First-principles data

We ran GGA-PBE on the (001) facet of YNbO4 (yttrium niobate) in P2/c (10.6 Å slab) and found that its average nearest-neighbor distance ⟨d_NN⟩ is 1.944 Å, its z_max − z_min of the slab's atomic positions is 10.02 Å and its shortest interatomic contact is 1.824 Å.

When Nb2CN (010) in C2/m (4.7 Å slab) is calculated with GGA-PBE, the average nearest-neighbor distance ⟨d_NN⟩ is 2.141 Å, the z_max − z_min of the slab's atomic positions is 3.214 Å and the shortest interatomic contact is 2.092 Å.

We ran GGA-PBEsol on Heusler CrFe2Al (110) (4.0 Å slab) (remark: doubtful) and found that its average nearest-neighbor distance ⟨d_NN⟩ is 2.295 Å, its z_max − z_min of the slab's atomic positions is 2.668 Å and its shortest interatomic contact is 2.222 Å.

When a sheet of InGaO2 in R3m (3 layers) is calculated with PBE+D3(BJ), the average nearest-neighbor distance ⟨d_NN⟩ is 2.044 Å, the thickness t measured between outermost atomic centres is 17.40 Å and the average spacing between neighboring layers is 6.589 Å.

When TiSiC2 (11-20) in P3m1 (6.4 Å slab) is calculated with GGA-PBE, the average nearest-neighbor distance ⟨d_NN⟩ is 1.884 Å, the z_max − z_min of the slab's atomic positions is 5.016 Å and the shortest interatomic contact is 1.793 Å.

When the (10-10) facet of SmTe (samarium monotelluride) in P63/mmc (7.6 Å slab) is calculated with DFT-LDA, the average nearest-neighbor distance ⟨d_NN⟩ is 3.109 Å, the z_max − z_min of the slab's atomic positions is 6.169 Å and the shortest interatomic contact is 3.093 Å.

We ran GGA-PBE on the (010) surface of MnNiP in Pnma (5.2 Å film) and found that its average nearest-neighbor distance ⟨d_NN⟩ is 2.267 Å, its z_max − z_min of the slab's atomic positions is 3.703 Å and its shortest interatomic contact is 2.178 Å.

When the (001) facet of ReTe2 (rhenium ditelluride) in Pa-3 (9.8 Å slab) is calculated with GGA-PBE, the average nearest-neighbor distance ⟨d_NN⟩ is 2.639 Å, the z_max − z_min of the slab's atomic positions is 8.221 Å and the shortest interatomic contact is 2.579 Å.

We ran GGA-PBE on Bi2Sb2Se3Te3 (010) in Cm (8.4 Å slab) and found that its average nearest-neighbor distance ⟨d_NN⟩ is 2.728 Å, its z_max − z_min of the slab's atomic positions is 9.537 Å and its shortest interatomic contact is 2.567 Å.

We ran GGA-PBEsol on the (010) surface of MgV2O6 in C2/m (6.9 Å film) and found that its average nearest-neighbor distance ⟨d_NN⟩ is 1.720 Å, its z_max − z_min of the slab's atomic positions is 5.813 Å and its shortest interatomic contact is 1.633 Å.

When a thin film exposing the (001) face of TiSi2 (titanium disilicide) (approximately 11 Å thick, with Ta on the outermost Ti sites) is calculated with GGA-PBEsol, the average nearest-neighbor distance ⟨d_NN⟩ is 2.540 Å, the thickness t measured between outermost atomic centres is 8.690 Å and the distance from a substituted site to the nearest host atom in the film is 2.519 Å.

We ran GGA-PBEsol on FeB-type YNi (010) (8.1 Å slab) and found that its average nearest-neighbor distance ⟨d_NN⟩ is 2.545 Å, its z_max − z_min of the slab's atomic positions is 6.012 Å and its shortest interatomic contact is 2.348 Å.

When the (010) surface of FeNiB2 in Pmc21 (7.8 Å film) is calculated with GGA-PBEsol, the average nearest-neighbor distance ⟨d_NN⟩ is 1.906 Å, the z_max − z_min of the slab's atomic positions is 6.644 Å and the shortest interatomic contact is 1.694 Å.

We ran r2SCAN+D3(BJ) on a 2D form of 1T-tantalum(IV) sulfide (5L) and found that its average nearest-neighbor distance ⟨d_NN⟩ is 2.464 Å, its thickness t measured between outermost atomic centres is 26.80 Å and its average spacing between neighboring layers is 5.942 Å.

When the (010) facet of ZrTiO4 (zirconium titanate) in P21/m (5.8 Å slab) is calculated with r²SCAN, the average nearest-neighbor distance ⟨d_NN⟩ is 1.860 Å, the z_max − z_min of the slab's atomic positions is 5.132 Å and the shortest interatomic contact is 1.801 Å.

We ran r²SCAN on In2GaTe2Se (11-20) in P3m1 (8.4 Å slab) and found that its average nearest-neighbor distance ⟨d_NN⟩ is 2.760 Å, its z_max − z_min of the slab's atomic positions is 6.941 Å and its shortest interatomic contact is 2.423 Å.